At the GGA-PBEsol level, In substituting for Zn (next to 8 Ca) in Ca6AuZn5 in C2/m (1 in 15) shows a substitution energy of -0.59 eV.